DFT results

| formula | symmetry | case | theory | strain energy [meV per atom] | direction-averaged in-plane stress σip (positive for tension) [GPa] |
|---|---|---|---|---|---|
| rutile SnO2 | P4_2/mnm, #136 | +3% biaxial strain in the (001) plane, other dimensions held | PET-MAD-S 1.6 (machine-learned potential) | 25.43 | 10.28 |